Simulation summary

With DFT (r2SCAN), we obtain for an O atom (bonded to 3 Ga; 2.05 Å from the defect) at interstitial H (charge +1; as a hydroxyl; nearest metals Ga at 2.3 Å, Ga at 2.4 Å, Ga at 2.7 Å, Ga at 2.9 Å and Ga at 3.1 Å) in amorphous Ga-Zn oxide (Ga:Zn = 5:1) (remark: such values missed their lab check; a learned potential made the glass) a ¹⁷O quadrupole coupling constant (C_Q) of 4.68 MHz and a quadrupolar asymmetry parameter ηQ of 0.39.